Computed values

1. InGaZnO4 in a low-density amorphous state at 4.75 g/cm³, Zn atom (bonded to 4 O; 2.94 Å from the defect) at an O vacancy holding one H (charge -1; as H on metal; the missing O was bonded to 1 In and 2 Ga; nearest metals Ga at 1.6 Å, Ga at 1.8 Å, In at 2.3 Å, Zn at 3.2 Å and Zn at 3.2 Å): HSE06 on r2SCAN geometries (remark: such values missed their lab check; a learned potential made the glass; metals trap two of the electrons, and in HSE06 such forms are almost never as stable as charge +1; the sign means little, as η is near 1) quadrupole coupling C_Q of ⁶⁷Zn -27.6 MHz